the surface reaction RhCl(CO)2(ads) + H(ads) → Rh(CO)2(ads) + HCl(ads) on Rh(100) was studied in r²SCAN+rVV10//rev-vdW-DF2 (remark: the same calculation in rev-vdW-DF2 missed its lab check; close to its periodic image, so may depend on the cell's size; the path's real top is probably higher; only an estimate, as no saddle converged; a reactant or product has no intact minimum), where its activation barrier from reactants adsorbed at infinite separation equals 1.68 eV.